{"formula": "α-quartz SiO₂", "case": "under uniaxial strain of +2.4% in the [0001] direction", "xc": "PBEsol+D3", "calculated bandgap energy [eV]": 5.83, "experimental value": "unstrained SiO2 (quartz, P3121): band gap = 9.0 eV (approximate)"}
{"formula": "zinc-blende AlP", "xc": "hybrid DFT (HSE06)", "calculated Eg^dir [eV]": 4.172, "experimental value": "smallest direct gap = 3.62 eV"}